DFT results

La$_{2}$S$_{2}$HF (Pmmn) was studied in r²SCAN, where its total energy with respect to the P$\bar{6}$m2-ordered phase equals -3.535 meV per atom.